- CdNi2AuN in P4/mmm: r2SCAN+rVV10 average volume per atom 13 A^3/atom
- V₂Au in C2/m, No. 12, uniaxial strain ∥ [001]: -0.8%: r2SCAN meta-GGA average volume per atom 15 A^3/atom
- InAlPb2 in P4/mmm: r2SCAN-L average volume per atom 28 A^3/atom
- TaRh₂Al in P4/mmm, No. 123: r2SCAN meta-GGA average volume per atom 14 A^3/atom